| formula | symmetry | system | functional | result |
|---|---|---|---|---|
| lanthanum yttrium oxide | R3c, no. 161 | temperature: 300 | Boltzmann equation in PET-MAD, on a structure that the potential relaxed and DFT didn't | coherence fraction κ$_{C}$/κ$_{L}$ at 300 K (MLIP, BTE) 4 %; relative weight of the four-phonon channel in the scattering of phonons that carry heat, from MLIP-based Boltzmann transport at 300 K 4 %; cutoff MFP giving half of the total lattice thermal conductivity at 300 K by the BTE with a machine-learned force field 80.4 nm |
| CaSi$_{2}$P$_{2}$F$_{2}$ | P3m1, no. 156 | temperature: 300 | Boltzmann equation in PET-MAD, on a structure that the potential relaxed and DFT didn't | coherence fraction κ$_{C}$/κ$_{L}$ at 300 K (MLIP, BTE) 2 %; relative weight of the four-phonon channel in the scattering of phonons that carry heat, from MLIP-based Boltzmann transport at 300 K 12 %; cutoff MFP giving half of the total lattice thermal conductivity at 300 K by the BTE with a machine-learned force field 30.0 nm |
| matlockite-type bismuthyl chloride | - | temperature: 300 | Boltzmann equation in PET-MAD, on a structure that the potential relaxed and DFT didn't | coherence fraction κ$_{C}$/κ$_{L}$ at 300 K (MLIP, BTE) 6 %; relative weight of the four-phonon channel in the scattering of phonons that carry heat, from MLIP-based Boltzmann transport at 300 K 13 %; cutoff MFP giving half of the total lattice thermal conductivity at 300 K by the BTE with a machine-learned force field 10.9 nm |
| CdKAs | P6$_{3}$/mmc, no. 194 | temperature: 300 | Boltzmann equation in PET-MAD, on a structure that the potential relaxed and DFT didn't | coherence fraction κ$_{C}$/κ$_{L}$ at 300 K (MLIP, BTE) 3 %; relative weight of the four-phonon channel in the scattering of phonons that carry heat, from MLIP-based Boltzmann transport at 300 K 15 %; cutoff MFP giving half of the total lattice thermal conductivity at 300 K by the BTE with a machine-learned force field 22.2 nm |
| double perovskite NbScBa$_{2}$O$_{6}$ | - | temperature: 300 | Boltzmann equation in PET-MAD, on a structure that the potential relaxed and DFT didn't | coherence fraction κ$_{C}$/κ$_{L}$ at 300 K (MLIP, BTE) 7 %; relative weight of the four-phonon channel in the scattering of phonons that carry heat, from MLIP-based Boltzmann transport at 300 K 11 %; cutoff MFP giving half of the total lattice thermal conductivity at 300 K by the BTE with a machine-learned force field 9.3 nm; a-axis lattice thermal conductivity at 300 K (BTE, machine-learned potential) 7.23 W m-1 K-1; MLIP-based phonon thermal conductivity in the b direction at 300 K from Boltzmann transport theory 7.23 W m-1 K-1; c-axis lattice thermal conductivity at 300 K from the Boltzmann transport equation with a machine-learned potential 7.23 W m-1 K-1 |
| MgCs$_{2}$I$_{2}$Br$_{2}$ | I4/mmm, no. 139 | temperature: 300 | Boltzmann equation in PET-MAD, on a structure that the potential relaxed and DFT didn't | coherence fraction κ$_{C}$/κ$_{L}$ at 300 K (MLIP, BTE) 15 %; relative weight of the four-phonon channel in the scattering of phonons that carry heat, from MLIP-based Boltzmann transport at 300 K 17 %; cutoff MFP giving half of the total lattice thermal conductivity at 300 K by the BTE with a machine-learned force field 5.8 nm |